DFT results

According to RPBE//rev-vdW-DF2, the reaction Ru(CH3)Cp(CO)2* → RuCp(CO)2* + CH3* on Ru(0001) precovered with 10.1 O per nm² (slab cell with a surface area of 1.59 nm²) (remark: it binds differently on the clean surface; the top lies below the separated reactants or products) has a change in transition-state energy from the clean surface, with both energies relative to the gas of 1.42 eV.